Task: estimate the HSE06 result for the (101) surface of ZnSiN2 [I-42d] (ending in half a plane of N over Zn, from the bulk band edges).
Answer: ionization potential (IP) 6.8 eV

Task: estimate the HSE06 result for the (0 1 -1) surface of BiTe2Br4 [P-1, no. 2] (terminated by 2 Br over TeBr2, from the bulk band edges).
Answer: ionization potential (IP) 7.1 eV

Task: estimate the r2SCAN result for the (0 1 0) surface of orthorhombic HfCaO3 (terminated by O over Hf, from the bulk band edges).
Answer: ionization potential (IP) 6.4 eV

Task: estimate the HSE06 result for the (1 0 0) surface of Zn2HgS3 [Fdd2, no. 43] (terminated by S over HgZn2S, from the bulk band edges).
Answer: ionization potential (IP) 6.5 eV

Task: estimate the HSE06 result for the (1 0 -1) surface of CoTi2O10P2 [P21/c, no. 14] (terminated by O over O, O, half a plane of P, O, O and Ti, from the bulk band edges).
Answer: ionization potential (IP) 9.6 eV

Task: estimate the r2SCAN+rVV10 result for the (10-11) surface of Nb2Rb3Br9 [P63/mmc, no. 194] (terminated by Br over Rb, from the bulk band edges).
Answer: ionization potential (IP) 4.6 eV

Task: estimate the HSE06 result for the (001) surface of LaCO [C2/m] (ending in O over La, from the bulk band edges).
Answer: ionization potential (IP) 6.0 eV

Q: What does r2SCAN give for the (0 1 0) surface of WBa2O3F4 [Cc, no. 9] (terminated by BaO over F, from the bulk band edges)?
A: The ionization potential (IP) is 7.8 eV.

Task: estimate the HSE06 result for the (10-10) surface of AcCl3 [P63/m, no. 176] (terminated by Cl over Cl and Ac, from the bulk band edges).
Answer: ionization potential (IP) 8.7 eV

Task: estimate the r2SCAN result for the (10-10) surface of wurtzite GaP [P63mc, no. 186] (terminated by GaP over GaP, from the bulk band edges).
Answer: ionization potential (IP) 5.4 eV
In experiments on GaP (F-43m), the ionisation energy is 6.05 eV.

Q: What does r2SCAN+U give for the (0 1 0) surface of SrZnNiP2O8 [P-1, no. 2] (terminated by Zn over O, O, O, P and O, from the bulk band edges)?
A: The ionization potential (IP) is 7.2 eV.

Q: What does HSE06 give for the (1 1 0) surface of K3BAs2 [C2/c, no. 15] (terminated by KAs over K, from the bulk band edges)?
A: The ionization potential (IP) is 3.3 eV.

Task: estimate the r2SCAN result for the (0 0 1) surface of Ba2CdH6P4O16 [P21/c, no. 14] (terminated by O over O, Ba (out of BaO) and O, from the bulk band edges).
Answer: ionization potential (IP) 6.7 eV

Q: What does r2SCAN+rVV10 give for the (0 1 1) surface of C8H8Cu2N8 [P21/c, no. 14] (terminated by Cu (out of Cu2C2N) over C, N, N2H, H, CuC2N (out of Cu2C2N) and N, from the bulk band edges)?
A: The ionization potential (IP) is 5.1 eV.

Q: What does HSE06 give for the (0 1 0) surface of NbCuK2S4 [Fddd, no. 70] (terminated by 2 S over K2CuNb, from the bulk band edges)?
A: The ionization potential (IP) is 6.0 eV.

Task: estimate the r2SCAN result for the (2 0 1) surface of johachidolite (AlCaB3O7) (terminated by O over 2 B, half a plane of Ca, 2 O and 2 O, from the bulk band edges).
Answer: ionization potential (IP) 6.7 eV

Q: What does r2SCAN+rVV10 give for the (0 0 1) surface of PbTlI3 [Cmcm, no. 63] (terminated by half a plane of TlI over I, from the bulk band edges)?
A: The ionization potential (IP) is 6.1 eV.

Q: What does r2SCAN give for the (1 1 0) surface of AlCuTeS [I212121, no. 24] (terminated by CuAlS2 over CuAlTe2, from the bulk band edges)?
A: The ionization potential (IP) is 5.2 eV.

Task: estimate the HSE06 result for the (1 1 1) surface of elpasolite LuLiCs2Cl6 (terminated by half a plane of Li over CsCl3, from the bulk band edges).
Answer: ionization potential (IP) 7.4 eV

Task: estimate the r2SCAN+U result for the (011) surface of Sr2Cr3O8 [P-1] (ending in O over O and SrCr, from the bulk band edges).
Answer: ionization potential (IP) 4.6 eV

Task: estimate the r2SCAN+rVV10 result for the (11-20) surface of CdMgTe2 [R3m, no. 160] (terminated by CdMgTe2 over CdMgTe2, from the bulk band edges).
Answer: ionization potential (IP) 5.7 eV

Q: What does HSE06 give for the (1 0 -1) surface of CuZnO3H3Cl [P21/m, no. 11] (terminated by Zn over Cl, from the bulk band edges)?
A: The ionization potential (IP) is 7.5 eV.

Task: estimate the HSE06 result for the (201) surface of Al4(P2S6)3 [C2] (ending in 2 S (out of 3 S) over P, 3 S, Al, S (out of 3 S) and P, from the bulk band edges).
Answer: ionization potential (IP) 7.1 eV

Q: What does HSE06 give for the (1 0 2) surface of CuSrTeF [P4/nmm, no. 129] (terminated by CuF over Te, from the bulk band edges)?
A: The ionization potential (IP) is 4.3 eV.